Calculated properties

formula & case & functional & remark & closest Bi···Bi contact within the cluster [Å] & d$_{min}$(H_surf) [Å] & net Bader charge of the cluster [e] & Hirshfeld-partitioned net spin moment on the supported cluster [μ_B] & E$_{adh}$, frozen free-cluster reference (positive = bound) [eV] \\
\hline
supported Bi_4 cluster on the θ-TaN(0001) surface with a complete NH layer in the next N positions & lowest heaped or upright form & PBEsol & an idealized termination & 2.97 & 3.01 & 0.04 & 0.0 & 0.26 \\